Simulation summary

When an O atom (bonded to 2 Ga and 2 Zn; 2.30 Å from the defect) at an O vacancy holding one H (charge +1; as H on metal; the missing O was bonded to 1 Ga and 2 Zn; nearest metals Ga at 1.5 Å, Zn at 2.0 Å, Zn at 2.6 Å, Ga at 2.9 Å and Ga at 2.9 Å) in amorphous InGaZnO4 generated with a cooling rate of 3 K/ps is calculated with DFT-r2SCAN (remark: such values missed their lab check; a learned potential made the glass; includes a lasting rearrangement of the glass), the quadrupole coupling C_Q of ¹⁷O is 3.35 MHz and the field-gradient asymmetry η is 0.84.